Calculated properties

DFT-LDA run on Bi₃InS₆ (Cm, No. 8), I substitutional on S (site 3 of 6), 1 in 18 finished: calculated widest band gap in the vicinity of the Fermi level = 0.858 eV, calculated HOMO-LUMO gap = 0.000 eV
GGA-PBEsol run on MnPdCu₄ (F4̄3m, No. 216) finished: density of states within about 0.4 eV of the Fermi energy = 0.489 states/eV per atom, spin polarisation of the electronic states near the Fermi level = -18.46 %, maximum atom-resolved spin moment = 3.928 Bohr magnetons
vdW-DF2 run on Hf₃Mn₂Fe (P4/mmm, No. 123), (101) face, 11.8 Å film finished: magnetization M = 0.34 Bohr magnetons per atom
r²SCAN run on TaIr₂Cu (I4/mmm, No. 139) finished: enthalpy of formation = -0.49 eV per atom
EAM (force field) run on Ta₄W₃ (Cm, No. 8) finished: Hill-averaged shear modulus GH = 97.58 GPa, E_VRH = 257.0 GPa, Hill-averaged Poisson ratio = 0.317, polycrystalline longitudinal sound velocity = 4.516 km s⁻¹, transverse acoustic velocity vT in polycrystalline form = 2.339 km s⁻¹, Debye characteristic temperature from elastic data = 303.4 K
MACE-MPA-0 (machine-learned potential) run on InGaAl2O6 (R-3), Sn substituting for In, 1 in 4 finished: energy of substitution = 0.15 eV
r²SCAN run on MgBe₂S₃ (Cc, No. 9) finished: a = 6.265 angstrom, cell parameter along the b axis = 10.97 angstrom, lattice parameter c = 6.206 angstrom
rev-vdW-DF2 run on WMoS₃Te (Cm, No. 8), two-dimensional structure, 2 layers (remark: doubtful) finished: electron affinity = 5.67 eV
r2SCAN+SOC run on Ti6MoCu (I4/mmm), (100) surface, 10.7 Å film finished: calculated band-gap energy = 0.00 eV
DFT-LDA run on Fe₂Si₃ (P3̄m1, No. 164), Ru substitutional on Fe, 1 in 18 (remark: doubtful: it includes the strain energy of another functional's geometry) finished: energy of substitution = 0.56 eV
optB88-vdW run on Y₃AlN (Pm3̄m, No. 221), Sn substitutional on Al, 1 in 8 (remark: doubtful: it includes the strain energy of another functional's geometry) finished: energy of substitution = -0.62 eV
DFT-LDA run on Ca₂Zn₃Ga₄Al (P4̄m2, No. 115) (remark: doubtful) finished: density of states within about 0.4 eV of the Fermi energy = 0.295 states/eV per atom
TM run on BiSbTe3 (Pmn21), sheet, 2 layers finished: effective mass of electrons = 0.14 m_0
HISS run on MoIr₂Al (P4/mmm, No. 123) finished: density of states within about 0.4 eV of the Fermi energy = 0.194 states/eV per atom
GGA-PBEsol run on PtPdCu₆ (P4/mmm, No. 123), Zn substitutional on Pd, 1 in 4 finished: energy of substitution = -0.11 eV
PBEsol+SOC run on LaCe₂Sn₃Bi₆ (C2/m, No. 12) finished: density of states within about 0.4 eV of the Fermi energy = 1.439 states/eV per atom